Calculated properties

* amorphous In-Ga-Zn oxide (In:Ga:Zn = 5:1:6), Ga atom (bonded to 5 O; 3.75 Å from the defect) at an O vacancy (charge +2; the missing O was bonded to 3 In and 1 Zn; nearest metals In at 2.4 Å, In at 2.5 Å, Zn at 2.7 Å, In at 2.9 Å and Zn at 3.1 Å): HSE06 on r2SCAN geometries (remark: such values missed their lab check; a learned potential made the glass) nuclear quadrupole coupling constant C_Q of ⁷¹Ga -6.0 MHz
* cubic rhodium metal (space group Fm-3m), migration of the phosphorus interstitial, under 1 bar of P2, as if the solution stayed dilute and no compound formed: r2SCAN+rVV10 + harmonic transition-state theory on rescaled r2SCAN geometries and vibrations (remark: not checked against measurements; the small cell strains the saddle, raising its energy; beyond the dilute limit, so only a formal value) log10 permeability in atoms/(m·s) at 100 °C -8.5
* N2 substituting for Te in freestanding monolayer 2H-MoTe2: r2SCAN+rVV10 (remark: such values missed their lab check) (2+/1+) double donor level above the valence band -0.30 eV, (2+/1+) double donor level below the conduction band 1.47 eV, vacuum-referenced (+2/+1) charge transition level -5.38 eV, (1+/0) donor level above the valence band 0.28 eV, (1+/0) donor level below the conduction band 0.89 eV, vacuum-referenced (+1/0) charge transition level -4.79 eV
* amorphous SiO2 with a surface OH density of 4.1 nm⁻², band of the rock of CH3 bonded to Si (the highest in wavenumber of 3 such; 2 modes per cell) at the reacting site after the step O-H* + SiMe3(NMe2) → O-SiMe2(NMe2)* + CH4, 1.5 nm² cell: r2SCAN+rVV10 (remark: such values missed their lab check in r2SCAN+rVV10; one small patch, and a learned potential made the glass; noisy force constants; the product may have lower forms) harmonic wavenumber of the lowest mode in the band 840 1/cm, max. harmonic freq. in the band 865 1/cm, harmonic frequency (E ⊥ surface) 854 1/cm, band position (harmonic, electric vector parallel to the surface) 843 1/cm